Simulation summary

compound & space group & system & method & remark & result \\
\hline
hydroxylated m-HfO₂(-111) with 2.3 terminal and 2.3 bridging OH groups per nm² & - & band of the Hf-O stretch of OH bonded to two Hf (the lower in wavenumber of 2 such; one mode per cell) at the reacting site after the step O-H* + HfCl4 → O-HfCl3* + HCl, slab model with a cell area of 1.3 nm² & rev-vdW-DF2 & such values missed their lab check in r2SCAN+rVV10; the product may have lower forms; less sure, as it couples to atoms that were held & harmonic vibrational frequency 421 cm-1 \\
ordered Hf₀.₅Zr₀.₅O₂ & Pc, monoclinic & aluminum-silicon pair (Al_Zr–Si_Hf), polar orthorhombic phase, Hf and Zr in alternate (001) planes, charge 0, spin 1/2, about C1 symmetry, nucleus: O with 2 Hf at 2.00 to 2.21 Å and 1 Zr at 2.14 Å, 2.87 Å from the atom with the most spin & HSE06 & a lower, rearranged state exists & isotropic hyperfine parameter a for ¹⁷O -4.77 MHz; anisotropic ¹⁷O hyperfine coupling constant b (A∥ = a + 2b) -4.09 MHz; ¹⁷O NQCC 1.66 MHz; asymmetry parameter η 0.58; site spin magnetisation (Voronoi-cell integration) 0.022 electrons; atomic s spin population ρ_s (PAW sphere) 0.001 electrons \\
diffusion of the pair of substitutional Mg and a vacancy on Si sites along the (211) twin boundary in C11b MoSi2 & - & - & PBEsol & not checked against measurements & diffusion barrier along [1-20] 2.06 eV; diffusion barrier along [21-5] 2.06 eV; lowest activation energy for migration along the boundary minus that in the bulk 1.23 eV \\
CH₂CH(CH₂)O* on Ir(100) & - & - & optB88-vdW//rev-vdW-DF2 & the same calculation in rev-vdW-DF2 missed its lab check & ΔE_f (vs. CH₄(g), H₂O(g), H₂(g)) 1.76 eV \\
F-43m AlAs with [Se_As] = 1.4×10²¹ cm⁻³ (6.25% of As sites) & - & periodically doped with neutral impurities, r2SCAN cell parameters from before doping, excluding SOC & r2SCAN & the same calculation in HSE06 missed its lab check & computed change in E_g on adding as many electrons to the undoped host in jellium -0.020 eV; m*_opt (undoped host + jellium, same electron concentration) 0.438 m₀; bare free-carrier plasmon energy of the impurity-free host with the same number of added electrons in jellium 2.07 eV \\
the reaction Si3H8* + Cl* → SiH3SiH2SiH2* + HCl* on Si-terminated tetragonal WSi2(112) precovered with 8.0 Cl per nm² & - & 1.24 nm² cell & r²SCAN+rVV10//rev-vdW-DF2 & the same calculation in rev-vdW-DF2 missed its lab check on clean surfaces' barriers; the layer has a lower arrangement that the search missed; the barrier may be too high, as the path starts above the reactants' lowest state; the surface itself rearranges; the layer rearranges into a higher form than its reference, and a lower one may exist; may include a further rebuilding of the surface & change in transition-state energy from the clean surface, with both energies relative to the gas 1.57 eV \\
interstitial O near the interface of ZrO2/SiO2 on Si(001) & - & 0.9 Å into the amorphous SiO2 from interface 1, the upper (001) face of Si against SiO2, bonded to 2 Si at charge +1, bonded to 2 Si at charge -2 & HSE06 & one site in one model; the defect moves or rebonds away from this site; its depth differs with its charge & net spin magnetic moment in charge state -2 0.00 Bohr magnetons; nearest-neighbour distance of the O atom (O–Si), q = -2 1.585 Å; intrinsic atomic orbital (IAO) partial charge of O in charge state -2 -0.92 e \\
hydroxylated α-Al₂O₃(0001) surface with 15.3 bridging OH groups per nm² & - & band of the bend of OH bonded to two Al and Hf (the higher in wavenumber of 2 such; one mode per cell) at the reacting site after the step O-H* + O-Hf(OH)3* → (O)2Hf(OH)2* + H2O (earlier: HfCl4 binds at O-H and loses Cl as HCl, then H2O replaces the grafted group's Cl with OH, releasing HCl (three times)), slab model with a cell area of 1.4 nm² & r²SCAN+rVV10 & such values missed their lab check in r2SCAN+rVV10; the product may have lower forms & harmonic vibrational frequency 1051 cm-1; vibrational wavenumber in the harmonic approximation with hydrogen exchanged for deuterium 788 cm-1 \\
a-InGaZnO₄ surface at a coverage of 6.9 OH/nm² & - & band of the O-H stretch of weakly hydrogen-bonded OH bonded to Ga (one mode per cell) at the reacting site before the step O-H* + HfCl4 → O-HfCl3* + HCl, slab model with a cell area of 1.2 nm² & r²SCAN+rVV10 & not checked against measurements; one small patch, and a learned potential made the glass & IR intensity per cell with the field normal to the surface 0.9 km/mol \\
unpassivated Al(111) surface & - & reaction GeH4 → GeH3* + H* (dissociative adsorption), 1.10 nm² simulation cell & RPBE//r²SCAN+rVV10 & r2SCAN+rVV10 missed its lab check on barriers & energy barrier measured from the adsorbed state 0.80 eV; E_TS − E(separated reactants) 0.88 eV; energy barrier of the reverse step 0.51 eV; overall energy barrier (largest rise from any state to a later one) 0.88 eV \\
the reaction CH3CH2OH* → CH3CHOH* + H* on Ru(0001) precovered with 3.1 Me-amd per nm² & - & 1.59 nm² cell, Me-amd: N,N'-dimethylacetamidinate & optB88-vdW//rev-vdW-DF2 & not checked against measurements & surface reaction energy ΔE, each adsorbate in its own cell 0.44 eV \\
protonolysis reaction SiBr₃F(g) + HF(g) → SiBr₂F₂(g) + HBr(g) & - & - & PBE0-D3(BJ)//ωB97X-D3(BJ) & - & enthalpy change of the reaction at 298 K -50.9 kJ mol⁻¹ \\